lutetium niobate (LuNbO<sub>4</sub>) [P-4m2] (P = 12 GPa) was studied in GGA-PBEsol (remark: doubtful), where its electron effective mass equals 0.55 m_0. Within r2SCAN meta-GGA, boron suboxide (B<sub>6</sub>O) [R-3m] (ε_[0001] = -1.5%, uniaxial) is found to have an electron effective mass of 0.33 m_0. Within r2SCAN meta-GGA, Cs<sub>2</sub>SnGeBr<sub>6</sub> [P4/m] (biaxially strained by +2.4% in the (100) plane) is found to have an electron effective mass of 0.13 m_0. Within r2SCAN meta-GGA, gold(III) oxide (Au<sub>2</sub>O<sub>3</sub>) [Fdd2] is found to have an electron effective mass of 0.90 m_0.